Ta2NiSi2 (space group Immm), compare: mixture
functional: PBEsol against the same mixture
ΔE vs. competing-phase mixture (PBEsol): -20 meV atom⁻¹

hexagonal Ru$_{7}$B$_{3}$ (space group P6$_{3}$mc), compare: mixture
functional: PBEsol against the same mixture
ΔE vs. competing-phase mixture (PBEsol): 71 meV atom⁻¹

monoclinic SiB$_{6}$O$_{11}$ (space group C2), compare: mixture
functional: PBEsol against the same mixture
ΔE vs. competing-phase mixture (PBEsol): 10 meV atom⁻¹

monoclinic CoRb$_{2}$S$_{3}$ (space group C2/m), compare: mixture
functional: PBEsol against the same mixture
ΔE vs. competing-phase mixture (PBEsol): 80 meV atom⁻¹

Yb3Ga4Al5 (space group P4/mmm), compare: mixture
functional: PBEsol against the same mixture
ΔE vs. competing-phase mixture (PBEsol): -8 meV atom⁻¹

tetragonal SnThOS$_{2}$ (space group P4/nmm), compare: mixture
functional: PBEsol against the same mixture
ΔE vs. competing-phase mixture (PBEsol): 43 meV atom⁻¹

orthorhombic KClO$_{4}$ (space group Pnma), compare: mixture
functional: PBEsol against the same mixture
ΔE vs. competing-phase mixture (PBEsol): -90 meV atom⁻¹

CsTcH8 (space group Cc), compare: mixture
functional: PBEsol against the same mixture
ΔE vs. competing-phase mixture (PBEsol): 27 meV atom⁻¹

Cs2Hf4O9 (space group C2/m), compare: mixture
functional: PBEsol against the same mixture
ΔE vs. competing-phase mixture (PBEsol): 43 meV atom⁻¹

spinel Fe$_{2}$CaO$_{4}$, compare: mixture
functional: PBEsol against the same mixture
ΔE vs. competing-phase mixture (PBEsol): 129 meV atom⁻¹

orthorhombic FeTaAs (space group Pnma), compare: mixture
functional: PBEsol against the same mixture
ΔE vs. competing-phase mixture (PBEsol): -75 meV atom⁻¹

Y2Rh3Si (space group R-3m), compare: mixture
functional: PBEsol against the same mixture
ΔE vs. competing-phase mixture (PBEsol): -20 meV atom⁻¹

orthorhombic CrOCl (space group Pmmn), compare: mixture
functional: PBEsol against the same mixture
ΔE vs. competing-phase mixture (PBEsol): 44 meV atom⁻¹

rhombohedral Ni$_{2}$KS$_{3}$ (space group R$\bar{3}$m), compare: mixture
functional: PBEsol against the same mixture
ΔE vs. competing-phase mixture (PBEsol): 5 meV atom⁻¹

hexagonal BiCuBa (space group P6$_{3}$/mmc), compare: mixture
functional: PBEsol against the same mixture
ΔE vs. competing-phase mixture (PBEsol): 61 meV atom⁻¹

monoclinic Na$_{2}$Si$_{3}$O$_{7}$ (space group C2/c), compare: mixture
functional: PBEsol against the same mixture
ΔE vs. competing-phase mixture (PBEsol): 41 meV atom⁻¹